{"formula": "Sc₂SeTe₂", "case": "neutral tellurium vacancy (V_{Te}) in a sheet, 35-atom cell", "xc": "WC", "remark": "doubtful", "M_tot per cell [μ_B]": 0.496, "highest spin moment of any atom [μ_B]": 0.071}
{"formula": "γ-LiV₂O₅", "case": "titanium incorporated on the vanadium sublattice (Ti_{V}) (8-fold site), 1 in 8", "xc": "DFT-r2SCAN", "M_tot per cell [μ_B]": 2.999, "highest spin moment of any atom [μ_B]": 0.941}
{"formula": "Ga₅InN₆", "sg": "P3m1", "case": "neutral nitrogen vacancy (V_{N}) (site 5 of 6), 48-atom cell", "xc": "PBE0", "remark": "doubtful", "M_tot per cell [μ_B]": 0.994}
{"formula": "ScBi₂FeO₆", "sg": "R3", "case": "nickel incorporated on the iron sublattice (Ni_{Fe}), 1 in 4", "xc": "vdW-DF-C09", "M_tot per cell [μ_B]": 16, "highest spin moment of any atom [μ_B]": 3.984}